First-principles data

r2SCAN meta-GGA run on orthorhombic Ir₂Pt₆BeSi₃ in Cmmm finished: formation energy = -0.73 eV/atom
DFT (PBEsol) run on CaThTa2O8 in C2 finished: formation energy = -3.27 eV/atom
r2SCAN meta-GGA run on TaIr2B2 in Cc finished: formation energy = -0.54 eV/atom
r2SCAN meta-GGA run on tetragonal Ta₄CrC₄ in I4/m finished: formation energy = -0.58 eV/atom
DFT (PBEsol) run on LiRu7Rh4 in P3m1 finished: formation energy = -0.01 eV/atom
r2SCAN meta-GGA run on rhombohedral LaScO₃ in R3c finished: formation energy = -3.81 eV/atom
r2SCAN meta-GGA run on monoclinic BaYbMg₃F₁₀ in P2₁/c finished: formation energy = -3.90 eV/atom
r2SCAN meta-GGA run on CaB2C14 in Pm finished: formation energy = -0.09 eV/atom
r2SCAN meta-GGA run on MgTaVCoIr2Sb3 in Cm finished: formation energy = -0.48 eV/atom
r2SCAN meta-GGA run on wolframite-type GaNbO₄ finished: formation energy = -2.57 eV/atom
r2SCAN meta-GGA run on tetragonal CaPb₅ in P4/mmm finished: formation energy = -0.25 eV/atom
r2SCAN meta-GGA run on monoclinic Ti₂O₃ in C2/m finished: formation energy = -3.11 eV/atom [experimental value: Ti2O3 (β, R-3c): formation enthalpy = -1520.9 kJ/mol, or -3.1526 eV/atom (298 K)]
r2SCAN meta-GGA run on tetragonal Li₂₁Cr₆Mn₂Si₁₆H₂F₁₇ in I4/mmm finished: formation energy = -1.79 eV/atom
r2SCAN meta-GGA run on trigonal Fe₂OsTe₆ in P-31m finished: formation energy = -0.03 eV/atom
r2SCAN+rVV10 run on rhombohedral Sr₂Pr₂As₃Br in R-3m finished: formation energy = -1.79 eV/atom
r2SCAN meta-GGA run on trigonal BaMgSn₂Te₂O₁₂ in P312 finished: formation energy = -1.88 eV/atom